a near-interface Si_C defect in SiO₂/4H-SiC(112̄0) (2.0 Å into the 4H-SiC from interface 2, at a site bonded to 4 Si) was studied in r2SCAN (remark: one site in one model; shallow levels aren't counted; includes a wider rearrangement of the stack; its depth differs with its charge), where its q(EF = E_VBM), 4H-SiC equals 2 e and its q at EF = E_CBM (4H-SiC) equals 0.00 e.